DFT results

We ran HSE on rutile GeO2 (remark: doubtful: it includes the strain energy of another functional's geometry) and found that its energy relative to the P21/c structure is -18.58 meV/atom.